Pd-for-Zr substitution in amorphous ZrB2, average over sites
functional: r2SCAN
remark: not checked against measurements; a learned potential made the glass; some hops differ from the host atom's; sites were chosen for an easy hop of the host's atom
defect-pair binding energy with a neighbouring V_Zr (positive: attractive, negative: repulsive): 0.26 eV

Y-for-Zr substitution in amorphous Zr41Si11N48, average over sites
functional: RPBE on r2SCAN geometries
remark: not checked against measurements; a learned potential made the glass; some hops don't start from their lowest state; some hops differ from the host atom's; sites were chosen for an easy hop of the host's atom
defect-pair binding energy with a neighbouring V_Zr (positive: attractive, negative: repulsive): 0.13 eV
vacancy-mechanism activation energy referenced to Zr self-diffusion, ΔEm − Eb with Eb positive for attraction: -0.65 eV

Na-for-Zr substitution in amorphous Ru50Zr50, average over sites
functional: PBEsol on r2SCAN geometries
remark: not checked against measurements; a learned potential made the glass; only 1 site gave a value; sites were chosen for an easy hop of the host's atom
defect-pair binding energy with a neighbouring V_Zr (positive: attractive, negative: repulsive): 0.31 eV

La-for-Zr substitution in amorphous Zr41Si11N48, average over sites
functional: PBEsol on r2SCAN geometries
remark: not checked against measurements; a learned potential made the glass; some hops differ from the host atom's; sites were chosen for an easy hop of the host's atom
defect-pair binding energy with a neighbouring V_Zr (positive: attractive, negative: repulsive): 0.22 eV
vacancy-mechanism activation energy referenced to Zr self-diffusion, ΔEm − Eb with Eb positive for attraction: -1.49 eV